formula & space group & system & method & remark & result \\
\hline
AlGaCo$_2$Ir$_2$Hf$_2$ & P-4m2, No. 115 & -1.6% biaxial strain in the (001) plane & MACE-MPA-0 (machine-learned potential) & - & strain energy E$_s$ 2.045 meV per atom; average in-plane stress (tensile positive) -1.194 GPa \\
scheelite-type WBaO$_4$ & I4$_1$/a, No. 88 & -3.6% uniaxial strain along [001] & mBEEF & - & strain energy E$_s$ 4.331 meV per atom; stress along the uniaxial loading direction (positive for tension) -2.037 GPa \\
SiBi$_4$Te$_7$ & P-3m1, No. 164 & -0.75% biaxial strain in the (0001) plane & r²SCAN+rVV10 & - & strain energy E$_s$ 0.865 meV per atom; average in-plane stress (tensile positive) -0.554 GPa \\
AuNa3Te2 & I4132 & under uniaxial strain of +1.2% in the [111] direction & MACE-MPA-0 (machine-learned potential) & - & strain energy E$_s$ 0.391 meV per atom; stress along the uniaxial loading direction (positive for tension) 0.329 GPa \\
15R-SiC & R3m & +1.5% shear strain between [11-20] and [1-100] & Tersoff (force field) & - & strain energy E$_s$ 1.514 meV per atom; shear stress 3.206 GPa \\
Al$_2$In$_3$P$_2$Sb$_3$ & R3m, No. 160 & +1.2% uniaxial strain along [1-100] & DFT (r2SCAN) & - & strain energy E$_s$ 1.013 meV per atom; stress along the uniaxial loading direction (positive for tension) 0.954 GPa \\
MgPbSn2Se4 & P2/m & +1.8% shear strain between [100] and [010] & DFT (PBEsol) & - & strain energy E$_s$ 0.718 meV per atom; shear stress 0.501 GPa \\
lead tin sulfide (Pb$_2$SnS$_3$) & Amm2, No. 38 & -1% uniaxial strain along [001] & r²SCAN+rVV10 & - & strain energy E$_s$ 0.501 meV per atom; stress along the uniaxial loading direction (positive for tension) -0.590 GPa \\
SrSb$_4$O$_6$Br$_2$ & I4/mmm, No. 139 & +1.5% biaxial strain in the (001) plane, other dimensions held & SevenNet-l3i5+D3(BJ) (machine-learned potential) & - & strain energy E$_s$ 3.972 meV per atom; average in-plane stress (tensile positive) 2.324 GPa \\
As2Ga2S3Te3 & R3m & -1% biaxial strain in the (0001) plane & r²SCAN+rVV10 & - & strain energy E$_s$ 1.513 meV per atom; average in-plane stress (tensile positive) -1.132 GPa \\
Mn-Fe-Co compound Mn$_2$FeCo & Amm2, No. 38 & +1% biaxial strain in the (001) plane & MEAM (force field) & - & strain energy E$_s$ 1.629 meV per atom; average in-plane stress (tensile positive) 2.169 GPa \\
scandium indium nitride (Sc$_2$InN) & R-3m, No. 166 & +2% uniaxial strain along [0001], other dimensions held & SevenNet-0 (machine-learned potential) & - & strain energy E$_s$ 3.909 meV per atom; stress along the uniaxial loading direction (positive for tension) 3.510 GPa \\
vacancy-ordered double perovskite PtRb$_2$Cl$_6$ & - & -0.5% biaxial strain in the (001) plane & DFT (r2SCAN) & - & strain energy E$_s$ 0.118 meV per atom; average in-plane stress (tensile positive) -0.138 GPa \\
RbVBr6 & F-43m & +4.5% uniaxial strain along [001], other dimensions held & vdW-DF-cx & - & strain energy E$_s$ 3.749 meV per atom; stress along the uniaxial loading direction (positive for tension) 0.784 GPa \\
A15 Zr3Au & Pm-3n & +3% biaxial strain in the (111) plane & EAM (force field) & - & strain energy E$_s$ 0.570 meV per atom; average in-plane stress (tensile positive) 0.264 GPa \\
delafossite AgAlO2 & R-3m & +1.5% uniaxial strain along [11-20] & SevenNet-l3i5 (machine-learned potential) & - & strain energy E$_s$ 1.861 meV per atom; stress along the uniaxial loading direction (positive for tension) 3.433 GPa \\
SnZnAg$_2$S$_3$Te & Cm, No. 8 & +1.5% shear strain between [100] and [010] & DFT (r2SCAN) & - & strain energy E$_s$ 0.147 meV per atom; shear stress 0.125 GPa \\
χ-Co$_3$W & - & +1.2% biaxial strain in the (0001) plane & DFT (r2SCAN) & doubtful & strain energy E$_s$ 6.273 meV per atom; average in-plane stress (tensile positive) 7.071 GPa \\
calcium vanadium oxide (CaV$_2$O$_6$) & C2/m, No. 12 & -1.2% biaxial strain in the (001) plane & DFT (PBEsol) & - & strain energy E$_s$ 1.373 meV per atom; average in-plane stress (tensile positive) -1.050 GPa \\
monoclinic NbAlO$_4$ & - & +1.5% uniaxial strain along [010] & r²SCAN+D3(BJ) & - & strain energy E$_s$ 2.320 meV per atom; stress along the uniaxial loading direction (positive for tension) 4.218 GPa \\
Pb3MgS4 & P4/mmm & +3% biaxial strain in the (001) plane & DFT (PBEsol) & - & strain energy E$_s$ 18.88 meV per atom; average in-plane stress (tensile positive) 3.896 GPa \\
TaSiC$_2$ & P3m1, No. 156 & +1.6% biaxial strain in the (0001) plane, other dimensions held & PET-MAD-S 1.6 (machine-learned potential) & - & strain energy E$_s$ 8.393 meV per atom; average in-plane stress (tensile positive) 6.660 GPa \\
manganese gallium silicide (Mn$_2$Ga$_2$Si) & P-3m1, No. 164 & -2% biaxial strain in the (0001) plane & DFT-LDA & - & strain energy E$_s$ 14.15 meV per atom; average in-plane stress (tensile positive) -8.193 GPa \\
Fr$_2$AsOF$_5$ & I4mm, No. 107 & -2.4% uniaxial strain along [110] & r²SCAN+D4 & - & strain energy E$_s$ 0.609 meV per atom; stress along the uniaxial loading direction (positive for tension) -0.371 GPa \\
sodium uranium oxide (Na$_4$UO$_5$) & I4/m, No. 87 & +2.25% uniaxial strain along [001], other dimensions held & DFT (r2SCAN) & - & strain energy E$_s$ 3.477 meV per atom; stress along the uniaxial loading direction (positive for tension) 3.649 GPa \\
Hf-Ti-In compound Hf$_2$Ti$_2$In & Pmmm, No. 47 & +1% biaxial strain in the (001) plane & PET-OMAD-S (machine-learned potential) & - & strain energy E$_s$ 1.758 meV per atom; average in-plane stress (tensile positive) 1.450 GPa \\
SnCdAg$_2$TeS$_2$Se & Cm, No. 8 & +2.4% uniaxial strain along [010] & DFT (PBEsol) & - & strain energy E$_s$ 1.801 meV per atom; stress along the uniaxial loading direction (positive for tension) 0.934 GPa \\
In2O3 & Pbcn & +3.6% shear strain between [001] and [010] & DFT (r2SCAN) & - & strain energy E$_s$ 3.201 meV per atom; shear stress 2.291 GPa \\
Pd-Sn compound Pd$_8$Sn$_3$ & C2/m, No. 12 & +1.5% uniaxial strain along [100] & hybrid DFT (HSE06) & - & strain energy E$_s$ 0.268 meV per atom; stress along the uniaxial loading direction (positive for tension) 0.372 GPa \\
beta-CuCNS & R3m, No. 160 & -3% biaxial strain in the (10-10) plane, other dimensions held & WC & - & strain energy E$_s$ 18.96 meV per atom; average in-plane stress (tensile positive) -6.378 GPa \\
PtZr3S6Se2 & R-3m & -1.6% uniaxial strain along [0001] & DFT (PBEsol) & - & strain energy E$_s$ 1.286 meV per atom; stress along the uniaxial loading direction (positive for tension) -1.116 GPa \\
W-Ni compound WNi$_4$ & I4/m, No. 87 & +3% biaxial strain in the (110) plane, other dimensions held & PET-OMAD-S (machine-learned potential) & - & strain energy E$_s$ 31.69 meV per atom; average in-plane stress (tensile positive) 13.90 GPa \\